Calculated properties

aluminum niobate (space group #13), -1% biaxial strain in the (100) plane by PET-MAD-S 1.6+D3(BJ) (machine-learned potential) -> volume 9.8 Å³ per atom
Ag4La3LuO4 (space group #107) by r2SCAN -> density of states within about 0.4 eV of the Fermi level 0.218 states/eV per atom
AlAs3NSb3 (space group #8), on the lattice of In3AlNAs3 by HSE06 -> calculated band gap 0.00 eV
Mn2P2Sr (space group #164) by PET-OMat-S (machine-learned potential) -> volume 18.2 Å³ per atom
Ca3S8SnSr3 (space group #166) by OFR2 -> electron effective mass 0.37 electron masses
BrH2La (space group #166), at 1.5 GPa by HISS -> calculated band gap 3.63 eV
Ta8Al (space group I4/mmm) by PBEsol -> lowest optical phonon at the zone centre (negative if imaginary) 62.69 cm⁻¹
Ti6PtIn (space group Pm-3) by PBEsol -> phonon-limited resistivity at 300 K 69.4 μΩ cm
In2Al3N5 (space group R-3m), +1% uniaxial strain along [11-20] by r2SCAN -> energy relative to the unstrained cell 1.071 meV/atom, uniaxial stress, positive in tension 3.624 GPa
Nb4SSe3Ti4 (space group #107) by r2SCAN+D3(BJ) -> density of states within about 0.4 eV of the Fermi level 0.601 states/eV per atom, highest zone-centre vibration of the computed cell 323.6 cm⁻¹, energy of mixing from TiNbSe and TiNbS in the P4/nmm structure 3.943 meV/atom
CuGaTe4Zn2 (space group #121) by optB88-vdW -> volume 28.8 Å³ per atom
kotulskite (palladium monotelluride) (space group #194), -1.2% biaxial strain in the (10-10) plane by r2SCAN -> density of states within about 0.2 eV of the Fermi level 0.505 states/eV per atom, mean Fermi velocity 5.811 10⁵ m/s, Drude plasma energy (mean over directions) 5.699 eV, resistivity times mean free path, ρλ (mean over directions) 11.28 10⁻¹⁶ Ω m², energy relative to the unstrained cell 1.910 meV/atom, mean in-plane stress, positive in tension -1.242 GPa